Computed values

Calculations on Pd2Ba3Ge4 [C2/m] with r²SCAN yield a L* value of 71, a colour parameter a* of 1, a CIELAB yellow-blue coordinate b* of 4 and a C*ab of 5.
Calculations on Pt2Co [P-3m1] with r²SCAN yield a L* value of 87, a colour parameter a* of -2, a CIELAB yellow-blue coordinate b* of 5 and a C*ab of 5.
With r²SCAN, we obtain for AuMg4Ca [Pmma] a L* value of 90, a colour parameter a* of 0.00, a CIELAB yellow-blue coordinate b* of -2 and a C*ab of 2.
Calculations on ordered In0.5Ga0.5 [Pmmm] with r²SCAN yield a L* value of 96, a colour parameter a* of 0.00, a CIELAB yellow-blue coordinate b* of 0.00 and a C*ab of 0.00.
Calculations on Ni3Ta [Pmmn] with r²SCAN yield a L* value of 79, a colour parameter a* of 0.00, a CIELAB yellow-blue coordinate b* of -2 and a C*ab of 2.
Calculations on ScTi2TaN4 [P2/m] with r²SCAN yield a L* value of 90, a colour parameter a* of -4, a CIELAB yellow-blue coordinate b* of 31 and a C*ab of 32.
Calculations on Pd3NiTe8 [C2/m] with r²SCAN+rVV10 yield a L* value of 89, a colour parameter a* of -1, a CIELAB yellow-blue coordinate b* of 4 and a C*ab of 4.
Calculations on Rh2YGe [P63/mmc] with r²SCAN yield a L* value of 82, a colour parameter a* of -1, a CIELAB yellow-blue coordinate b* of 7 and a C*ab of 7.
Calculations on AgPtSe4 [Imma] with r²SCAN+rVV10 yield a L* value of 73, a colour parameter a* of -3, a CIELAB yellow-blue coordinate b* of 4 and a C*ab of 5.
Calculations on Au3HfSc2 [Cmmm] with r²SCAN yield a L* value of 67, a colour parameter a* of 9, a CIELAB yellow-blue coordinate b* of 10 and a C*ab of 14.
Calculations on SrY12Ni6 [Im-3] with r²SCAN yield a L* value of 80, a colour parameter a* of 2, a CIELAB yellow-blue coordinate b* of 1 and a C*ab of 2.
Calculations on LaMgIn5 [P4/mmm] with r²SCAN yield a L* value of 88, a colour parameter a* of 0.00, a CIELAB yellow-blue coordinate b* of 6 and a C*ab of 6.
With r²SCAN, we obtain for Au2Ag3Pd3 [Immm] a L* value of 80, a colour parameter a* of 1, a CIELAB yellow-blue coordinate b* of 6 and a C*ab of 6.
Calculations on Y12Ni5Ga [Immm] with r²SCAN yield a L* value of 78, a colour parameter a* of 1, a CIELAB yellow-blue coordinate b* of 2 and a C*ab of 2.
With r²SCAN, we obtain for SrCu2SbAs [P4/nmm] a L* value of 62, a colour parameter a* of 3, a CIELAB yellow-blue coordinate b* of -11 and a C*ab of 12.
Calculations on AlTaSi [Fdd2] with r²SCAN yield a L* value of 75, a colour parameter a* of 1, a CIELAB yellow-blue coordinate b* of 5 and a C*ab of 5.
With r²SCAN, we obtain for americium (Am) [P63/mmc] a L* value of 79, a colour parameter a* of -1, a CIELAB yellow-blue coordinate b* of 0.00 and a C*ab of 1.
With r²SCAN, we obtain for InSr4O5 [I4] a L* value of 42, a colour parameter a* of -1, a CIELAB yellow-blue coordinate b* of -8 and a C*ab of 8.
Calculations on GaRuCr [I4mm] with r²SCAN yield a L* value of 79, a colour parameter a* of 1, a CIELAB yellow-blue coordinate b* of 1 and a C*ab of 1.
With r²SCAN, we obtain for Ag4Ca4Ba3 [Immm] a L* value of 84, a colour parameter a* of -2, a CIELAB yellow-blue coordinate b* of 22 and a C*ab of 22.
With r²SCAN, we obtain for Pd6Sb2P [P-62m] a L* value of 79, a colour parameter a* of 1, a CIELAB yellow-blue coordinate b* of 6 and a C*ab of 6.
With r²SCAN, we obtain for Ta7Mo [Pmmm] a L* value of 73, a colour parameter a* of 3, a CIELAB yellow-blue coordinate b* of -2 and a C*ab of 4.
With r²SCAN, we obtain for Sr2Ag2Zn15 [R-3m] a L* value of 87, a colour parameter a* of -1, a CIELAB yellow-blue coordinate b* of 0.00 and a C*ab of 1.
Calculations on AgFe4Hf [F-43m] with r²SCAN yield a L* value of 81, a colour parameter a* of 0.00, a CIELAB yellow-blue coordinate b* of 6 and a C*ab of 6.
With r²SCAN+U, we obtain for KSrFeCmO6 [F-43m] a L* value of 63, a colour parameter a* of 5, a CIELAB yellow-blue coordinate b* of 12 and a C*ab of 13.
Calculations on Y6As2P3S [C2/m] with r²SCAN yield a L* value of 64, a colour parameter a* of 0.00, a CIELAB yellow-blue coordinate b* of 0.00 and a C*ab of 0.00.
With r²SCAN+rVV10, we obtain for Y2LaSe3 [Immm] a L* value of 72, a colour parameter a* of 3, a CIELAB yellow-blue coordinate b* of 39 and a C*ab of 39.
With r²SCAN, we obtain for Y2Zn5Ge [Cmcm] a L* value of 77, a colour parameter a* of 3, a CIELAB yellow-blue coordinate b* of 1 and a C*ab of 3.
Calculations on Rh2CoTe6 [C2/m] with r²SCAN+rVV10 yield a L* value of 79, a colour parameter a* of -2, a CIELAB yellow-blue coordinate b* of 1 and a C*ab of 3.
Calculations on Bi3Y2La [P-3m1] with r²SCAN+rVV10 yield a L* value of 70, a colour parameter a* of 1, a CIELAB yellow-blue coordinate b* of -1 and a C*ab of 1.
With r²SCAN, we obtain for ZrTiNi2Cu2Al2 [P-4m2] a L* value of 72, a colour parameter a* of -1, a CIELAB yellow-blue coordinate b* of -1 and a C*ab of 2.
Calculations on ZrCo4Ga [F-43m] with r²SCAN yield a L* value of 83, a colour parameter a* of -1, a CIELAB yellow-blue coordinate b* of 5 and a C*ab of 5.